Relaxed structures from a DFT study of Li on Ga's site next to interstitial Li in GaN (P63mc)

They can include metastable forms and reference structures, such as a clean host or a free molecule. Learned potentials proposed many of the starting structures, and made any amorphous part.

A periodic cell (Ga149Li2N150, charge +1, net moment 2 μB), relaxed in r2SCAN:
301
Lattice="15.919 0 0 -7.9595 13.7863 0 0 0 15.5531" pbc="T T T"
Ga 0 1.831 0.004
Ga 9.554 1.839 0
Ga 12.737 1.84 -0.001
Ga 3.185 1.887 -0.001
Ga -1.598 4.6 0.004
Ga 7.982 4.601 0.003
Ga 11.14 4.604 0.006
Ga 0.043 7.33 -0.001
Ga -3.173 7.356 0
Ga 6.376 7.358 0.002
Ga 9.558 7.359 0.001
Ga -4.772 10.112 0.001
Ga -1.589 10.109 0.001
Ga 4.792 10.127 0.003
Ga 7.968 10.113 0.001
Ga -6.36 12.875 0
Ga -3.183 12.871 0.001
Ga 0 12.867 0.001
Ga 3.185 12.87 0
Ga 6.373 12.86 0.006
Li 2.55 5.149 0.625
N 4.756 4.595 1.936
N 3.173 7.337 1.936
N -0.002 1.834 1.956
N 3.186 1.828 1.962
N 6.366 1.84 1.953
N 9.551 1.839 1.953
N 12.735 1.838 1.953
N -1.597 4.596 1.956
N 7.956 4.597 1.954
N 11.138 4.598 1.956
N -3.185 7.354 1.954
N -0.009 7.361 1.962
N 6.366 7.352 1.955
N 9.55 7.354 1.953
N -4.777 10.11 1.954
N -1.595 10.113 1.955
N 1.592 10.109 1.953
N 4.775 10.107 1.954
N 7.959 10.109 1.953
N -6.368 12.866 1.954
N -3.183 12.864 1.955
N 0 12.868 1.954
N 3.184 12.867 1.953
N 6.367 12.863 1.956
N 1.596 4.598 2.161
Ga 1.59 0.916 2.595
Ga 4.777 0.911 2.593
Ga 7.959 0.919 2.593
Ga 11.142 0.919 2.591
Ga 14.324 0.916 2.594
Ga 3.194 3.635 2.641
Ga -0.007 3.673 2.591
Ga 6.361 3.678 2.589
Ga 9.548 3.675 2.595
Ga 12.731 3.676 2.594
Ga -1.596 6.434 2.595
Ga 4.773 6.433 2.591
Ga 7.959 6.435 2.594
Ga 11.142 6.435 2.593
Ga 1.561 6.464 2.641
Ga -3.185 9.192 2.593
Ga -0.007 9.197 2.593
Ga 3.181 9.185 2.589
Ga 6.368 9.191 2.594
Ga 9.551 9.191 2.594
Ga -4.776 11.947 2.593
Ga -1.593 11.948 2.593
Ga 1.591 11.948 2.593
Ga 4.773 11.946 2.595
Ga 7.96 11.946 2.593
N 4.776 0.916 4.548
N 7.958 0.92 4.545
N 11.141 0.918 4.544
N 14.324 0.916 4.547
N 6.364 3.678 4.543
N 9.548 3.676 4.546
N 12.73 3.676 4.547
N 4.772 6.432 4.546
N 7.958 6.434 4.546
N 11.141 6.434 4.546
N -3.185 9.191 4.546
N -0.003 9.193 4.548
N 3.183 9.188 4.543
N 6.367 9.19 4.546
N 9.551 9.191 4.546
N -4.776 11.948 4.546
N -1.592 11.948 4.546
N 1.591 11.947 4.545
N 4.773 11.946 4.546
N 7.959 11.946 4.546
N 1.59 0.918 4.551
N -0.013 3.669 4.564
N 3.192 3.667 4.587
N -1.594 6.433 4.551
N 1.588 6.446 4.587
Ga -0.005 1.832 5.191
Ga 3.185 1.823 5.201
Ga 6.367 1.838 5.184
Ga 9.55 1.837 5.184
Ga 12.732 1.837 5.182
Ga -1.6 4.595 5.191
Ga 1.584 4.591 5.186
Ga 4.782 4.598 5.199
Ga 7.958 4.596 5.183
Ga 11.139 4.596 5.183
Ga -3.188 7.354 5.185
Ga -0.013 7.362 5.201
Ga 3.189 7.358 5.199
Ga 6.368 7.353 5.184
Ga 9.55 7.354 5.185
Ga -4.777 10.11 5.185
Ga -1.595 10.112 5.186
Ga 1.591 10.11 5.184
Ga 4.775 10.109 5.183
Ga 7.959 10.109 5.185
Ga -6.369 12.863 5.185
Ga -3.183 12.864 5.186
Ga -0.001 12.867 5.184
Ga 3.182 12.867 5.184
Ga 6.366 12.864 5.183
N -0.002 1.837 7.146
N 6.367 1.838 7.138
N 9.55 1.838 7.137
N 12.732 1.837 7.135
N -1.594 4.595 7.146
N 1.589 4.594 7.144
N 7.957 4.595 7.137
N 11.14 4.596 7.136
N -3.187 7.354 7.137
N 6.366 7.352 7.137
N 9.55 7.353 7.138
N -4.777 10.11 7.138
N -1.593 10.11 7.139
N 1.591 10.11 7.138
N 4.774 10.109 7.137
N 7.959 10.109 7.138
N -6.368 12.865 7.138
N -3.185 12.867 7.139
N -0.001 12.867 7.137
N 3.182 12.867 7.137
N 6.366 12.865 7.136
N 3.183 1.837 7.151
N 4.774 4.596 7.15
N -0.002 7.353 7.151
N 3.183 7.352 7.15
Ga 1.591 0.913 7.777
Ga 4.778 0.916 7.78
Ga 7.959 0.918 7.775
Ga 11.14 0.918 7.775
Ga 14.321 0.915 7.771
Ga -0.001 3.676 7.783
Ga 3.178 3.677 7.787
Ga 6.369 3.674 7.779
Ga 9.549 3.675 7.774
Ga 12.728 3.673 7.771
Ga -1.598 6.436 7.777
Ga 1.589 6.429 7.787
Ga 4.777 6.435 7.782
Ga 7.959 6.434 7.775
Ga 11.141 6.434 7.776
Ga -3.186 9.192 7.777
Ga -0.002 9.195 7.78
Ga 3.182 9.194 7.779
Ga 6.367 9.191 7.775
Ga 9.551 9.191 7.777
Ga -4.776 11.947 7.777
Ga -1.593 11.948 7.777
Ga 1.59 11.949 7.775
Ga 4.773 11.947 7.774
Ga 7.958 11.947 7.776
N 1.595 0.916 9.727
N 4.777 0.919 9.731
N 7.96 0.919 9.729
N 11.142 0.919 9.729
N 14.321 0.915 9.723
N 0.001 3.677 9.743
N 3.178 3.68 9.745
N 6.369 3.675 9.731
N 9.551 3.676 9.727
N 12.728 3.674 9.723
N -1.594 6.439 9.727
N 1.592 6.428 9.745
N 4.778 6.435 9.733
N 7.96 6.435 9.728
N 11.143 6.435 9.729
N -3.184 9.192 9.731
N 0 9.192 9.731
N 3.183 9.193 9.731
N 6.369 9.191 9.728
N 9.552 9.192 9.73
N -4.775 11.948 9.731
N -1.592 11.948 9.73
N 1.591 11.949 9.729
N 4.774 11.948 9.727
N 7.96 11.948 9.729
Ga -0.002 1.825 10.349
Ga -1.604 4.601 10.349
Ga 3.185 1.836 10.37
Ga 6.368 1.836 10.368
Ga 9.55 1.838 10.367
Ga 12.733 1.837 10.367
Ga 1.59 4.595 10.405
Ga 4.779 4.597 10.367
Ga 7.962 4.598 10.364
Ga 11.14 4.597 10.365
Ga -3.186 7.356 10.37
Ga -0.002 7.356 10.37
Ga 3.186 7.356 10.367
Ga 6.371 7.355 10.369
Ga 9.552 7.354 10.368
Ga -4.775 10.111 10.369
Ga -1.593 10.111 10.371
Ga 1.59 10.113 10.368
Ga 4.778 10.112 10.364
Ga 7.961 10.111 10.368
Ga -6.366 12.865 10.37
Ga -3.183 12.867 10.371
Ga -0.001 12.867 10.368
Ga 3.183 12.867 10.367
Ga 6.367 12.864 10.365
N -0.007 1.806 12.296
N 3.187 1.833 12.319
N 6.368 1.835 12.321
N 9.551 1.839 12.321
N 12.735 1.838 12.322
N -1.624 4.606 12.296
N 4.79 4.601 12.317
N 7.966 4.6 12.316
N 11.137 4.599 12.318
N -3.184 7.355 12.323
N -0.004 7.359 12.319
N 3.196 7.363 12.317
N 6.373 7.356 12.322
N 9.553 7.355 12.321
N -4.775 10.111 12.322
N -1.592 10.112 12.323
N 1.589 10.113 12.321
N 4.782 10.115 12.316
N 7.962 10.111 12.321
N -6.366 12.867 12.323
N -3.183 12.867 12.323
N -0.001 12.867 12.321
N 3.184 12.867 12.321
N 6.367 12.861 12.318
N 1.578 4.588 12.386
Ga -0.073 3.635 12.9
Ga 6.383 3.672 12.948
Ga 3.188 9.207 12.948
Ga 1.594 0.918 12.963
Ga 4.776 0.915 12.969
Ga 7.96 0.917 12.96
Ga 11.141 0.918 12.96
Ga 14.319 0.907 12.962
Ga 3.225 3.659 12.981
Ga 9.552 3.676 12.959
Ga 12.72 3.676 12.962
Ga -1.592 6.437 12.963
Ga 4.781 6.437 12.961
Ga 7.963 6.436 12.96
Ga 11.144 6.436 12.961
Ga 1.597 6.478 12.981
Ga -3.184 9.193 12.962
Ga -0.004 9.194 12.969
Ga 6.371 9.194 12.96
Ga 9.553 9.192 12.96
Ga -4.775 11.948 12.962
Ga -1.592 11.948 12.963
Ga 4.775 11.949 12.959
Ga 7.961 11.948 12.961
Ga 1.59 11.951 12.96
Li 1.453 4.516 14.63
N -0.178 3.574 14.831
N 1.599 0.928 14.916
N 4.776 0.918 14.92
N 7.965 0.917 14.913
N 11.144 0.92 14.913
N 14.316 0.899 14.913
N 3.233 3.693 14.917
N 6.419 3.664 14.9
N 9.56 3.676 14.912
N 12.712 3.678 14.913
N -1.581 6.436 14.916
N 4.784 6.439 14.917
N 7.966 6.437 14.914
N 11.148 6.438 14.915
N 1.631 6.468 14.917
N -3.182 9.193 14.915
N -0.001 9.192 14.92
N 3.198 9.242 14.9
N 6.374 9.196 14.914
N 9.555 9.194 14.913
N -4.774 11.949 14.915
N -1.591 11.949 14.916
N 1.592 11.955 14.913
N 4.779 11.956 14.912
N 7.965 11.95 14.915
Ga 4.842 4.567 15.511
Ga 3.192 7.425 15.511
Ga 6.372 1.828 15.551
Ga 1.585 10.12 15.551

A periodic cell (Ga149Li2N150, charge -1), relaxed in r2SCAN:
301
Lattice="15.919 0 0 -7.9595 13.7863 0 0 0 15.5531" pbc="T T T"
Ga 6.368 1.837 0
Ga 9.551 1.838 0
Ga 12.735 1.84 -0.001
Ga 1.554 4.609 0.032
Ga 7.96 4.595 0
Ga 11.143 4.596 -0.001
Ga 3.153 7.379 0.032
Ga 9.547 7.353 0.001
Ga 7.956 10.108 -0.001
Ga -6.368 12.871 -0.001
Ga -3.187 12.87 0.001
Ga -0.001 12.867 -0.001
Ga 3.182 12.866 -0.001
Ga 6.365 12.868 0
N 3.183 1.842 1.948
N 6.364 7.351 1.948
N -0.003 1.835 1.956
N 6.367 1.839 1.954
N 9.55 1.839 1.955
N 12.733 1.838 1.955
N -1.595 4.595 1.955
N 1.588 4.582 1.983
N 4.773 4.596 1.952
N 7.958 4.595 1.954
N 11.141 4.595 1.954
N -3.189 7.354 1.952
N -0.007 7.357 1.95
N 3.193 7.362 1.983
N 9.547 7.354 1.954
N -4.779 10.112 1.95
N -1.596 10.113 1.952
N 1.59 10.112 1.955
N 4.776 10.114 1.956
N 7.957 10.11 1.953
N -6.369 12.869 1.953
N -3.187 12.87 1.954
N -0.001 12.869 1.954
N 3.183 12.868 1.955
N 6.366 12.868 1.955
Ga 1.59 0.922 2.591
Ga 4.772 0.921 2.59
Ga 7.959 0.919 2.592
Ga 11.143 0.919 2.593
Ga 14.326 0.919 2.593
Ga -0.007 3.673 2.601
Ga 3.182 3.677 2.6
Ga 6.365 3.678 2.592
Ga 9.551 3.677 2.592
Ga 12.735 3.678 2.591
Ga -1.59 6.438 2.586
Ga 1.585 6.437 2.582
Ga 4.774 6.434 2.6
Ga 7.956 6.435 2.59
Ga 11.143 6.434 2.589
Ga -3.185 9.191 2.586
Ga -0.003 9.186 2.586
Ga 3.183 9.198 2.601
Ga 6.364 9.19 2.591
Ga 9.55 9.192 2.59
Ga -4.778 11.948 2.59
Ga -1.593 11.948 2.589
Ga 1.59 11.947 2.591
Ga 4.775 11.949 2.593
Ga 7.958 11.949 2.591
N 1.591 0.92 4.545
N 4.774 0.92 4.544
N 7.959 0.92 4.546
N 11.143 0.919 4.547
N 14.326 0.919 4.548
N 6.366 3.677 4.545
N 9.55 3.676 4.546
N 12.733 3.675 4.545
N -1.594 6.433 4.543
N 1.59 6.434 4.543
N 7.957 6.434 4.544
N 11.141 6.433 4.542
N -3.187 9.192 4.54
N -0.001 9.193 4.543
N 6.366 9.19 4.545
N 9.55 9.192 4.544
N -4.778 11.948 4.544
N 4.775 11.949 4.548
N 7.958 11.949 4.545
N -1.593 11.95 4.542
N 1.591 11.95 4.545
N -0.003 3.675 4.552
N 3.185 3.676 4.552
N 4.776 6.432 4.552
N 3.183 9.194 4.552
Ga -0.001 1.84 5.189
Ga 3.182 1.84 5.189
Ga 6.367 1.839 5.183
Ga 9.551 1.838 5.186
Ga 12.735 1.839 5.187
Ga -1.593 4.596 5.185
Ga 1.59 4.6 5.187
Ga 4.775 4.596 5.192
Ga 7.958 4.595 5.183
Ga 11.143 4.596 5.184
Ga -3.185 7.353 5.179
Ga 0 7.352 5.183
Ga 3.179 7.352 5.187
Ga 6.365 7.353 5.189
Ga 9.551 7.353 5.181
Ga -4.776 10.11 5.183
Ga -1.593 10.11 5.179
Ga 1.59 10.11 5.185
Ga 4.773 10.11 5.189
Ga 7.958 10.11 5.183
Ga -6.369 12.868 5.183
Ga -3.185 12.867 5.181
Ga -0.001 12.866 5.184
Ga 3.182 12.867 5.187
Ga 6.366 12.868 5.187
N -0.001 1.84 7.14
N 3.183 1.838 7.14
N 6.369 1.838 7.136
N 9.552 1.837 7.138
N 12.735 1.838 7.139
N -1.591 4.592 7.134
N 1.592 4.599 7.139
N 4.776 4.595 7.142
N 7.96 4.593 7.136
N 11.144 4.595 7.136
N -3.188 7.355 7.129
N -0.001 7.353 7.134
N 3.181 7.35 7.139
N 6.367 7.353 7.14
N 9.551 7.353 7.133
N -4.777 10.11 7.136
N -1.596 10.112 7.129
N 1.595 10.111 7.134
N 4.773 10.109 7.14
N 7.959 10.111 7.136
N -6.369 12.867 7.136
N -3.185 12.867 7.133
N 0.001 12.866 7.136
N 3.184 12.867 7.139
N 6.366 12.868 7.14
Ga 1.589 0.919 7.777
Ga 4.777 0.918 7.773
Ga 7.96 0.917 7.777
Ga 11.145 0.918 7.78
Ga 14.328 0.921 7.782
Ga 0.004 3.682 7.789
Ga 3.18 3.68 7.786
Ga 6.367 3.676 7.779
Ga 9.553 3.676 7.777
Ga 12.739 3.678 7.78
Ga -1.595 6.432 7.77
Ga 1.589 6.435 7.801
Ga 4.77 6.435 7.786
Ga 7.961 6.432 7.773
Ga 11.145 6.434 7.775
Ga -3.182 9.19 7.777
Ga -0.001 9.194 7.77
Ga 3.181 9.184 7.789
Ga 6.365 9.193 7.777
Ga 9.551 9.191 7.776
Ga -4.776 11.948 7.776
Ga -1.592 11.946 7.775
Ga 1.592 11.944 7.78
Ga 4.774 11.946 7.782
Ga 7.958 11.948 7.777
N 1.587 0.916 9.727
N 4.782 0.914 9.722
N 7.962 0.917 9.73
N 11.146 0.917 9.731
N 14.329 0.92 9.733
N 0.007 3.681 9.735
N 3.187 3.673 9.733
N 6.373 3.673 9.731
N 9.554 3.674 9.73
N 12.737 3.675 9.731
N -1.61 6.426 9.706
N 1.582 6.439 9.744
N 4.78 6.432 9.733
N 7.967 6.43 9.722
N 11.14 6.432 9.725
N -3.184 9.191 9.728
N -0.002 9.21 9.706
N 3.183 9.182 9.735
N 6.368 9.196 9.727
N 9.551 9.191 9.728
N -4.776 11.948 9.728
N 1.594 11.947 9.731
N 4.776 11.946 9.733
N 7.958 11.948 9.729
N -1.592 11.951 9.725
Ga 3.185 1.829 10.348
Ga 6.376 7.356 10.348
Ga 0.001 1.849 10.379
Ga 6.37 1.836 10.368
Ga 9.554 1.836 10.369
Ga 12.738 1.839 10.372
Ga -1.584 4.601 10.374
Ga 1.598 4.609 10.431
Ga 4.776 4.595 10.37
Ga 7.963 4.594 10.368
Ga 11.148 4.596 10.37
Ga -3.182 7.349 10.374
Ga 3.175 7.34 10.431
Ga -0.03 7.37 10.376
Ga 9.555 7.352 10.367
Ga -4.773 10.108 10.369
Ga -1.588 10.11 10.374
Ga 1.59 10.1 10.374
Ga 4.766 10.103 10.379
Ga 7.959 10.111 10.369
Ga -6.369 12.867 10.369
Ga -3.181 12.864 10.367
Ga 0.001 12.863 10.37
Ga 3.184 12.864 10.372
Ga 6.366 12.868 10.373
N -0.176 7.454 12.25
N -0.003 1.838 12.329
N 3.199 1.765 12.3
N 6.373 1.834 12.322
N 9.554 1.836 12.322
N 12.734 1.838 12.325
N -1.584 4.596 12.325
N 1.642 4.557 12.348
N 4.782 4.591 12.329
N 7.966 4.592 12.322
N 11.145 4.592 12.323
N 3.242 7.328 12.348
N -3.226 7.353 12.321
N 6.438 7.375 12.3
N 9.556 7.355 12.319
N -4.781 10.112 12.321
N -1.613 10.146 12.321
N 1.595 10.103 12.325
N 4.774 10.112 12.329
N 7.964 10.116 12.321
N -6.371 12.86 12.321
N -3.184 12.862 12.319
N 0.004 12.867 12.323
N 3.183 12.867 12.325
N 6.365 12.868 12.325
Li 1.358 6.569 12.75
Ga 3.184 3.573 12.897
Ga -1.597 6.454 12.947
Ga 4.865 6.484 12.897
Ga -0.02 9.184 12.947
Ga 1.579 0.909 12.957
Ga 4.792 0.898 12.962
Ga 7.966 0.915 12.96
Ga 11.146 0.917 12.962
Ga 14.33 0.924 12.961
Ga 0.046 3.711 12.961
Ga 6.371 3.674 12.961
Ga 9.558 3.672 12.96
Ga 12.75 3.681 12.959
Ga 7.986 6.43 12.962
Ga 11.138 6.432 12.963
Ga 3.177 9.133 12.961
Ga -3.181 9.189 12.951
Ga 6.37 9.206 12.957
Ga 9.553 9.191 12.958
Ga -4.776 11.946 12.958
Ga 1.595 11.933 12.959
Ga 4.773 11.943 12.961
Ga 7.956 11.95 12.961
Ga -1.593 11.953 12.963
Li 2.809 5.731 13.687
N 1.591 0.923 14.913
N 4.773 0.924 14.915
N 7.959 0.92 14.915
N 11.142 0.919 14.916
N 14.324 0.917 14.917
N -0.012 3.671 14.925
N 3.176 3.699 14.887
N 6.371 3.674 14.916
N 9.55 3.675 14.915
N 12.73 3.675 14.915
N -1.599 6.434 14.912
N 4.752 6.429 14.887
N 7.953 6.433 14.915
N 11.136 6.433 14.919
N -3.187 9.192 14.911
N -0.004 9.196 14.912
N 3.183 9.203 14.925
N 6.364 9.189 14.913
N 9.548 9.191 14.914
N 7.958 11.949 14.916
N -4.778 11.95 14.914
N -1.595 11.954 14.919
N 1.59 11.952 14.915
N 4.775 11.951 14.917
N 1.606 6.425 14.977
Ga 3.179 1.856 15.544
Ga -1.595 4.602 15.547
Ga 4.779 4.593 15.549
Ga 0.028 7.336 15.518
Ga 6.349 7.347 15.544
Ga -3.18 7.352 15.547
Ga -4.775 10.109 15.548
Ga -1.59 10.106 15.547
Ga 1.584 10.109 15.547
Ga -0.005 1.842 15.551
Ga 4.77 10.112 15.551

A periodic cell (Ga149Li2N150, charge +1, net moment 2 μB), relaxed in HSEsol:
301
Lattice="15.8109 0 0 -7.9054 13.6926 0 0 0 15.4283" pbc="T T T"
Ga 0.007 1.768 0.021
Ga 12.645 1.824 0.001
Ga -1.628 4.601 0.021
Ga 11.059 4.574 0.002
Ga -3.161 7.314 0
Ga 6.33 7.307 -0.001
Ga -4.742 10.043 -0.001
Ga -6.315 12.777 0
Ga 6.328 12.769 0.002
Li 2.589 5.147 0.645
N 0.001 1.821 1.946
N 3.165 1.805 1.946
N 6.322 1.827 1.936
N 9.486 1.827 1.936
N 12.65 1.827 1.939
N -1.585 4.569 1.946
N 4.722 4.565 1.915
N 7.902 4.567 1.936
N 11.064 4.567 1.939
N -3.165 7.304 1.939
N -0.017 7.317 1.946
N 3.152 7.286 1.915
N 6.321 7.302 1.938
N 9.484 7.304 1.937
N -4.746 10.04 1.938
N -1.588 10.046 1.938
N 1.58 10.04 1.936
N 4.743 10.039 1.936
N 7.904 10.04 1.937
N -6.326 12.778 1.939
N -3.163 12.773 1.938
N -0.001 12.78 1.938
N 3.163 12.78 1.936
N 6.324 12.777 1.939
N 1.583 4.566 2.212
Ga 1.584 0.901 2.584
Ga 4.753 0.895 2.572
Ga 7.906 0.913 2.57
Ga 11.064 0.912 2.57
Ga 14.22 0.903 2.578
Ga -0.052 3.622 2.606
Ga 3.224 3.579 2.625
Ga 12.634 3.65 2.578
Ga 6.326 3.652 2.565
Ga 9.483 3.651 2.572
Ga -1.591 6.4 2.584
Ga 4.746 6.392 2.571
Ga 7.905 6.392 2.571
Ga 11.063 6.394 2.572
Ga 1.548 6.481 2.625
Ga -3.166 9.132 2.572
Ga -0.011 9.147 2.572
Ga 3.163 9.131 2.565
Ga 6.325 9.129 2.571
Ga 9.485 9.129 2.571
Ga -4.743 11.863 2.572
Ga -1.581 11.868 2.571
Ga 1.581 11.869 2.57
Ga 4.74 11.865 2.572
Ga 7.905 11.863 2.572
N 1.578 0.912 4.52
N 4.742 0.911 4.512
N 7.903 0.914 4.508
N 11.065 0.912 4.507
N 14.227 0.911 4.513
N -0.013 3.645 4.537
N 3.164 3.645 4.543
N 6.317 3.654 4.504
N 9.482 3.651 4.508
N 12.645 3.652 4.513
N -1.584 6.389 4.52
N 1.576 6.396 4.543
N 4.738 6.388 4.509
N 7.902 6.39 4.508
N 11.064 6.39 4.509
N -3.164 9.129 4.51
N -0.003 9.129 4.512
N 3.16 9.123 4.504
N 6.322 9.127 4.508
N 9.484 9.128 4.509
N -4.745 11.867 4.51
N -1.582 11.867 4.51
N 1.58 11.866 4.508
N 4.74 11.865 4.508
N 7.903 11.865 4.509
Ga 6.324 1.825 5.142
Ga 9.484 1.825 5.141
Ga 12.643 1.824 5.143
Ga 7.903 4.565 5.141
Ga 11.06 4.566 5.143
Ga -3.171 7.306 5.145
Ga 6.325 7.304 5.142
Ga 9.483 7.304 5.142
Ga -4.746 10.041 5.143
Ga -1.585 10.044 5.144
Ga 1.58 10.042 5.142
Ga 4.742 10.04 5.141
Ga 7.904 10.039 5.142
Ga -6.326 12.772 5.145
Ga -3.162 12.776 5.144
Ga -0.001 12.78 5.141
Ga 3.16 12.779 5.141
Ga 6.322 12.774 5.143
Ga -0.005 1.813 5.16
Ga 3.163 1.807 5.163
Ga -1.595 4.567 5.16
Ga 1.572 4.56 5.161
Ga 4.752 4.57 5.159
Ga -0.017 7.314 5.163
Ga 3.171 7.309 5.159
N -0.002 1.825 7.096
N 3.161 1.826 7.095
N 6.323 1.826 7.08
N 9.485 1.826 7.079
N 12.645 1.825 7.079
N -1.583 4.564 7.096
N 1.578 4.563 7.095
N 4.739 4.564 7.093
N 7.901 4.564 7.079
N 11.063 4.566 7.079
N -3.166 7.304 7.082
N -0.001 7.303 7.095
N 3.159 7.301 7.093
N 6.321 7.302 7.079
N 9.484 7.303 7.08
N -4.745 10.041 7.081
N -1.583 10.041 7.082
N 1.58 10.041 7.08
N 4.74 10.039 7.079
N 7.903 10.04 7.08
N -6.326 12.777 7.082
N -3.164 12.78 7.082
N -0.002 12.78 7.079
N 3.16 12.78 7.079
N 6.323 12.777 7.079
Ga 1.582 0.906 7.717
Ga 4.746 0.91 7.717
Ga 7.905 0.912 7.711
Ga 11.063 0.911 7.712
Ga 14.221 0.908 7.711
Ga 6.326 3.649 7.716
Ga 12.639 3.648 7.711
Ga -0.002 3.651 7.728
Ga 3.159 3.651 7.729
Ga 9.483 3.651 7.71
Ga -1.588 6.395 7.717
Ga 1.579 6.389 7.729
Ga 4.745 6.392 7.721
Ga 7.904 6.39 7.711
Ga 11.064 6.391 7.713
Ga -3.165 9.13 7.715
Ga -0.002 9.134 7.717
Ga 3.16 9.132 7.716
Ga 6.323 9.128 7.711
Ga 9.485 9.128 7.713
Ga -4.744 11.865 7.715
Ga -1.582 11.867 7.714
Ga 1.579 11.868 7.711
Ga 4.74 11.866 7.71
Ga 7.904 11.864 7.713
N 7.905 0.913 9.65
N 14.222 0.908 9.648
N 12.64 3.648 9.648
N 9.484 3.651 9.648
N 7.905 6.391 9.65
N 6.324 9.128 9.65
N 1.58 11.868 9.65
N 4.741 11.867 9.648
N 1.585 0.908 9.652
N 4.743 0.913 9.654
N 11.065 0.912 9.651
N 0.001 3.653 9.677
N 3.157 3.655 9.673
N 6.324 3.65 9.654
N -1.584 6.397 9.652
N 1.58 6.385 9.673
N 4.743 6.391 9.658
N 11.066 6.391 9.652
N -3.163 9.13 9.653
N -0.001 9.13 9.654
N 3.16 9.13 9.654
N 9.486 9.129 9.652
N -4.743 11.867 9.653
N -1.582 11.867 9.652
N 7.905 11.867 9.652
Ga -0.003 1.807 10.26
Ga 3.164 1.821 10.287
Ga 6.325 1.823 10.283
Ga 9.484 1.826 10.281
Ga 12.643 1.824 10.281
Ga -1.6 4.573 10.26
Ga 1.584 4.567 10.317
Ga 4.748 4.566 10.285
Ga 7.907 4.567 10.279
Ga 11.061 4.566 10.28
Ga -3.167 7.308 10.285
Ga -0.003 7.308 10.287
Ga 3.165 7.308 10.285
Ga 6.327 7.305 10.284
Ga 9.485 7.305 10.283
Ga -4.744 10.042 10.284
Ga -1.583 10.044 10.285
Ga 1.578 10.045 10.283
Ga 4.745 10.043 10.279
Ga 7.906 10.041 10.283
Ga -6.323 12.774 10.285
Ga -3.162 12.778 10.285
Ga -0.001 12.78 10.282
Ga 3.16 12.779 10.281
Ga 6.322 12.774 10.28
N -0.006 1.793 12.201
N 3.165 1.819 12.225
N 6.325 1.822 12.221
N 9.486 1.827 12.221
N 12.648 1.826 12.223
N -1.613 4.577 12.201
N 4.757 4.568 12.225
N 7.913 4.569 12.217
N 11.062 4.568 12.22
N -3.163 7.306 12.225
N -0.005 7.31 12.225
N 3.172 7.314 12.225
N 6.327 7.305 12.224
N 9.487 7.305 12.222
N -4.743 10.042 12.223
N -1.583 10.044 12.224
N 1.577 10.045 12.221
N 4.75 10.047 12.217
N 7.907 10.042 12.222
N -6.323 12.779 12.225
N -3.162 12.778 12.224
N -0.001 12.78 12.221
N 3.162 12.781 12.221
N 6.324 12.774 12.22
N 1.572 4.56 12.298
Ga -0.062 3.616 12.732
Ga 14.219 0.899 12.849
Ga 6.344 3.646 12.84
Ga 12.63 3.651 12.849
Ga 3.166 9.15 12.84
Ga 1.587 0.907 12.856
Ga 4.748 0.906 12.861
Ga 7.907 0.911 12.853
Ga 11.064 0.912 12.853
Ga 3.212 3.628 12.877
Ga 9.487 3.651 12.851
Ga -1.584 6.399 12.856
Ga 1.585 6.446 12.877
Ga 4.75 6.395 12.856
Ga 7.909 6.393 12.853
Ga 11.066 6.394 12.854
Ga -3.163 9.133 12.855
Ga -0.004 9.138 12.861
Ga 6.328 9.131 12.853
Ga 9.488 9.13 12.854
Ga -4.741 11.865 12.855
Ga -1.581 11.868 12.856
Ga 1.579 11.871 12.853
Ga 4.742 11.869 12.851
Ga 7.907 11.865 12.854
Li 1.475 4.504 14.441
N -0.221 3.525 14.699
N 1.591 0.916 14.798
N 4.744 0.911 14.8
N 7.912 0.91 14.793
N 11.07 0.915 14.793
N 14.223 0.905 14.792
N 6.373 3.636 14.779
N 9.497 3.65 14.791
N 3.19 3.667 14.815
N 12.638 3.65 14.792
N -1.574 6.398 14.798
N 1.608 6.408 14.815
N 4.745 6.392 14.8
N 7.909 6.392 14.794
N 11.072 6.394 14.795
N -3.162 9.132 14.795
N -0.002 9.132 14.8
N 6.327 9.132 14.794
N 9.489 9.131 14.793
N 3.172 9.18 14.779
N -4.74 11.867 14.795
N -1.58 11.868 14.795
N 1.581 11.875 14.793
N 4.746 11.878 14.791
N 7.91 11.87 14.795
Ga 6.331 1.813 15.424
Ga 9.488 1.825 15.425
Ga 3.169 1.861 15.426
Ga 4.813 4.533 15.378
Ga 7.928 4.569 15.426
Ga 0.033 7.292 15.426
Ga 9.489 7.308 15.426
Ga 3.169 7.38 15.377
Ga -1.581 10.044 15.426
Ga 7.911 10.042 15.426
Ga 1.572 10.055 15.424
Ga 4.758 10.059 15.426
Ga -3.161 12.78 15.426
Ga -0.001 12.78 15.426
Ga 3.162 12.783 15.425
